First-principles data

| crystal | symmetry | case | functional | workfunction [eV] |
|---|---|---|---|---|
| HfTiN2 | P4/mmm | (110) surface, 8.8 Å film | BLYP | 2.09 |